Simulation summary

With DFT-r2SCAN, we obtain for BaNd₂O₅Zn (I4/mcm, #140) a u_rms,∥c(Ba, 298 K) of 0.083 angstrom, a u_rms of Ba perpendicular to c at 298 K of 0.085 angstrom, a u_rms,∥c(Nd, 298 K) of 0.070 angstrom, a u_rms of Nd perpendicular to c at 298 K of 0.063 angstrom, a u_rms,∥c(Zn, 298 K) of 0.058 angstrom and a u_rms of Zn perpendicular to c at 298 K of 0.078 angstrom.